Calculated properties

| formula | space group | method | D_calc [g/cm³] | E_coh per atom [eV atom⁻¹] |
|---|---|---|---|---|
| potassium cyanate (KOCN) | R-3m | DFT (r2SCAN) | 1.70 | 5.09 |